Computed values

r2SCANh run on Zn5Te4S [Imm2] finished: calculated band gap = 2.01 eV
DFT (r2SCAN) run on Ti3Nb3Sn2 [R32] finished: calculated band gap = 0.00 eV
DFT (r2SCAN) run on BaSn3O4 (barium tin oxide) [P-3, no. 147] finished: calculated band gap = 2.21 eV
G0W0 with spin-orbit coupling run on Hf15ZrO32 (hafnium zirconium oxide) [Im-3m, no. 229] finished: calculated band gap = 5.68 eV
DD-r2SCANH with spin-orbit coupling run on HgZn3Te4 (mercury zinc telluride) [I-42m, no. 121] finished: calculated band gap = 1.48 eV
r2SCAN+rVV10 run on Cs2HgPtBr6 (cesium mercury platinum bromide) [I4/mmm, no. 139] finished: calculated band gap = 1.08 eV
DFT (r2SCAN) run on PbZnIn2O6 [R3] finished: calculated band gap = 0.90 eV
r2SCAN+rVV10 run on orthorhombic distrontium silicide finished: calculated band gap = 0.60 eV
hybrid DFT (HSE06) run on TlSmW2O8 (thallium samarium tungsten oxide) [C2/c, no. 15] (remark: 4f levels left out) finished: calculated band gap = 4.35 eV
hybrid DFT (HSE06) run on Ag16Ge7Hg8O32Ru [P1, no. 1] finished: calculated band gap = 0.00 eV
hybrid DFT (HSE06) run on NiIrCl6 (nickel iridium chloride) [P-31c, no. 163] finished: calculated band gap = 0.46 eV
hybrid DFT (HSE06) run on AgGaSeTe [I212121, no. 24] finished: calculated band gap = 1.32 eV
DD-r2SCANH with spin-orbit coupling run on BaGeO8P2 [P-3, no. 147] finished: calculated band gap = 8.81 eV
hybrid DFT (HSE06) run on YCu2ScTe4 (yttrium copper scandium telluride) [I-4, no. 82] finished: calculated band gap = 1.92 eV
r2SCAN+rVV10 run on HgBiAs (mercury bismuth arsenide) [C2/m, no. 12] finished: calculated band gap = 0.00 eV
hybrid DFT (HSE06) run on Ra4HfO6 (radium hafnium oxide) [R-3c, no. 167] finished: calculated band gap = 3.72 eV
hybrid DFT (HSE06) run on BaCaZnP2 (barium calcium zinc phosphide) [Cmc21, no. 36] finished: calculated band gap = 1.19 eV
hybrid DFT (HSE06) run on Hg2SSe [P3m1, no. 156] finished: calculated band gap = 0.00 eV
DFT (r2SCAN) run on GdGaGe (gadolinium gallium germanide) [I41md, no. 109] finished: calculated band gap = 0.00 eV
DFT (r2SCAN) run on Hg5In2S8 (mercury indium sulfide) [C2, no. 5] finished: calculated band gap = 0.66 eV
hybrid DFT (HSE06) run on layered perovskite F4K2Mg finished: calculated band gap = 8.83 eV
DFT (r2SCAN) run on Fe3Co5 intermetallic [P4/mmm, no. 123] finished: calculated band gap = 0.00 eV
HSE06+D3 run on Cu7RuV8O32 [P1] finished: calculated band gap = 1.70 eV
DD-r2SCANH with spin-orbit coupling run on MgCd3Te4 (magnesium cadmium telluride) [P-43m, no. 215] finished: calculated band gap = 2.13 eV